NiCs2O2 in I4/mmm, #139, (110) surface plane / r2SCAN (remark: on (110), C next to Ni, H to O) / dissociative chemisorption energy of CH4 with fragments on neighbouring sites at the r²SCAN level 0.61 eV
Cu2MgGeTe4 in I-42m, (102) surface / r2SCAN (remark: on (102), C next to Ge, H to Te) / dissociative chemisorption energy of CH4 with fragments on neighbouring sites at the r²SCAN level 0.29 eV
olivine Co2SiO4, (100) surface plane / r2SCAN (remark: on (100), next to Co) / dissociative chemisorption energy of CH4 with fragments on neighbouring sites at the r²SCAN level 1.48 eV
β-Sr2SiO4, (010) surface plane / r2SCAN (remark: on (010), C next to Sr, H to O) / dissociative chemisorption energy of CH4 with fragments on neighbouring sites at the r²SCAN level 0.94 eV
Sc5Ge3 in P6_3/mcm, #193, (10-12) surface plane / r2SCAN (remark: on (10−12), nearest to Ge and Sc) / dissociative chemisorption energy of CH4 with fragments on neighbouring sites at the r²SCAN level -0.29 eV
Pt2TiMg in P4/mmm, #123, (102) surface plane / r2SCAN (remark: on (102), C next to Ti, H to Pt) / dissociative chemisorption energy of CH4 with fragments on neighbouring sites at the r²SCAN level -0.37 eV
Zn4Mg6Ba in P-6m2, #187, (10-10) surface plane / r2SCAN (remark: on the Ba side of (10−10), C next to Ba, H to Ba, Mg and Zn) / dissociative chemisorption energy of CH4 with fragments on neighbouring sites at the r²SCAN level 0.24 eV
Sn2InAgBa in I-4m2, #119, (103) surface plane / r2SCAN (remark: on the In side of (103), next to Ba and Sn) / dissociative chemisorption energy of CH4 with fragments on neighbouring sites at the r²SCAN level 1.42 eV